Within dielectric-dependent r2SCAN hybrid on r2SCAN geometries, S replacing C at a full screw dislocation in silicon carbide in F-43m, No. 216 (Burgers vector 1/2⟨110⟩, line along ⟨110⟩, core structure: glide set, reconstructed with a double period, one defect per 12.3 Å of line) (remark: the same calculation in r2SCAN missed its lab check in Si) is found to have a defect–dislocation interaction energy at defect charge q = +2, with attraction counted as positive of 0.86 eV.
C_P substitutional defect at a 30° Shockley partial with Ga core in gallium phosphide in F-43m, No. 216 (Burgers vector 1/6⟨112⟩, line along ⟨110⟩, glide plane (111), core structure: glide set, with its core atoms paired along the line, one defect per 15.4 Å of line) was studied in r2SCAN (remark: this method missed its lab check in Si; only the best place tried, as it's hardly bound or is repelled; includes the potential of a charged line, which depends on the cell), where its binding energy to the dislocation (positive = attractive) for a mid-gap Fermi level, charge state +1 at the core and -1 in the bulk equals -0.13 eV.
O on P's site at the P core of the 30° Shockley partial in InP in F-43m (Burgers vector 1/6⟨112⟩, line along ⟨110⟩, glide plane (111), core structure: glide set, with its core atoms paired along the line, one defect per 16.7 Å of line) was studied in HSE06 on r2SCAN geometries (remark: the same calculation in r2SCAN missed its lab check in Si; includes the potential of a charged line, which depends on the cell), where its Eb to the dislocation (Eb > 0 attractive), EF − E_VBM = 0.55 eV equals 0.65 eV and its Eb to the dislocation (Eb > 0 attractive), EF − E_VBM = 1.29 eV equals 1.98 eV.
Within dielectric-dependent r2SCAN hybrid on r2SCAN geometries, Li_i at the Lomer dislocation in silicon in Fd-3m, No. 227 (Burgers vector 1/2⟨110⟩, line along ⟨110⟩, glide plane (001), core structure: 5/7 ring, one defect per 15.4 Å of line) (remark: the same calculation in r2SCAN missed its lab check; the crystal between the cell's cores is strongly sheared) is found to have a defect–dislocation interaction energy at defect charge q = +1, with attraction counted as positive of 0.41 eV.